formula & space group & method & remark & energy of mixing from La3Au2 and La3Ag2 in the I4/mmm structure [meV/atom] \\
\hline
AgAuLa$_3$ & Cmcm & DFT (LDA) & doubtful: it includes the strain energy of another functional's geometry & -1.885 \\